DFT results

RhAl(110) (CsCl prototype) with randomly placed, subsequently annealed F atoms at an areal density of 8.0 per nm², ensemble average over 2 supercells, each 100 Å² in surface area; DFT (r2SCAN); mean Al-F bond length between added atoms and the substrate: 1.76 Å; mean Rh-F bond length between added atoms and the substrate: 2.37 Å